We ran a learned potential, on slabs that it relaxed and DFT didn't on bismuth zirconium oxide (Bi$_2$Zr$_6$O$_{15}$) in P2$_1$, no. 4 (face: (4 1 -1)) and found that its ⟨γ⟩_Wulff (MLIP-relaxed slabs, not DFT-relaxed) is 1.08 J m-2, its Wulff area fraction of the main facet family from slabs relaxed with a machine-learning potential but not with DFT is 35 %, its flatness of the Wulff construction from slabs optimized with a machine-learned interatomic potential and not with DFT is 1.71, its elongation of the equilibrium crystal shape from slabs relaxed with a machine-learned potential rather than DFT is 1.13, its Wulff particle sphericity Ψ (surface slabs relaxed by a machine-learning force field, not DFT) is 0.87 and its percentage of total facet area on the {41−1} form of the equilibrium habit, from slabs relaxed by a machine-learned force field (MLFF) without DFT relaxation is 23 %.
We ran a learned potential, on slabs that it relaxed and DFT didn't on sodium manganese iron oxide (NaMn$_2$FeO$_6$) in Pnma, no. 62 and found that its ⟨γ⟩_Wulff (MLIP-relaxed slabs, not DFT-relaxed) is 1.24 J m-2, its Wulff area fraction of the main facet family from slabs relaxed with a machine-learning potential but not with DFT is 21 %, its flatness of the Wulff construction from slabs optimized with a machine-learned interatomic potential and not with DFT is 1.1, its elongation of the equilibrium crystal shape from slabs relaxed with a machine-learned potential rather than DFT is 1.38 and its Wulff particle sphericity Ψ (surface slabs relaxed by a machine-learning force field, not DFT) is 0.93.